Simulation summary

trigonal CoNi4Al5 (P3m1, trigonal), pressure: 8 GPa; r2SCAN meta-GGA; magnetic moment: 0.19 μ_B/atom
LaIrCoO6 (P312), at 8 GPa; LDA+SOC; magnetic moment: 0.07 μ_B/atom
trigonal TiV3In2Si2 (P3m1, trigonal); r2SCAN+D3(BJ); magnetic moment: 0.20 μ_B/atom
tetragonal Co4Pd4PtRu4 (I4/m, tetragonal); DFT (PBEsol); magnetic moment: 0.53 μ_B/atom
trigonal LaNiO6Br (P312, trigonal), uud state; revPBE0; magnetic moment: 0.07 μ_B/atom
monoclinic MgMn3SeSTe2 (Cm, monoclinic); HSE06 hybrid DFT; magnetic moment: 1.88 μ_B/atom
orthorhombic Fe5Cd (Cmmm, orthorhombic); vdW-DF-cx; magnetic moment: 2.00 μ_B/atom
tetragonal Hf5Mn4Cu (P4/mmm, tetragonal), uniaxial strain ∥ [110]: +2.4%; SOGGA; magnetic moment: 0.00 μ_B/atom